First-principles data

Within rev-vdW-DF2, the reaction Al(CH3CH(CH2)CH3)(EtCp)* → Al(EtCp)* + CH3CH(CH2)CH3* on Al/Ru-terminated RuAl(110) is found to have an aluminum-carbon distance in the activated complex (bond being broken) of 2.48 angstrom, a magnitude of the imaginary frequency at the transition state in the rigid-slab approximation of 90 cm⁻¹, a transition-state net Bader charge of the adsorbate of 0.24 e and a ZPE correction to the forward barrier of 0.00 eV. Within rev-vdW-DF2, the reaction Al(CH3CH(CH2)CH3)3* → Al(CH3CH(CH2)CH3)2* + CH3CH(CH2)CH3* on Al/Sc-terminated Al3Sc(111) precovered with 2.0 Me-amd per nm² (2.03 nm² cell, Me-amd: N,N'-dimethylacetamidinate) (remark: the layer rearranges into a higher form than its reference, and a lower one may exist) is found to have an aluminum-carbon distance in the activated complex (bond being broken) of 2.56 angstrom, a magnitude of the imaginary frequency at the transition state in the rigid-slab approximation of 46 cm⁻¹, a transition-state net Bader charge of the adsorbate of -1.05 e and a ZPE correction to the forward barrier of -0.02 eV. the reaction Al(CH3CH(CH2)CH3)(EtCp)* → Al(EtCp)* + CH3CH(CH2)CH3* on Al-terminated Ni2Al3(10-11) was studied in rev-vdW-DF2, where its aluminum-carbon distance in the activated complex (bond being broken) equals 3.68 angstrom, its magnitude of the imaginary frequency at the transition state in the rigid-slab approximation equals 138 cm⁻¹ and its ZPE correction to the forward barrier equals -0.02 eV. Within rev-vdW-DF2, the reaction Al(C2H5)(Cp)* → Al(C2H5)* + (Cp)* on Al-terminated NiAl(100) is found to have an aluminum-carbon distance in the activated complex (bond being broken) of 2.42 angstrom, a magnitude of the imaginary frequency at the transition state in the rigid-slab approximation of 360 cm⁻¹, a transition-state net Bader charge of the adsorbate of -2.12 e and a ZPE correction to the forward barrier of -0.03 eV.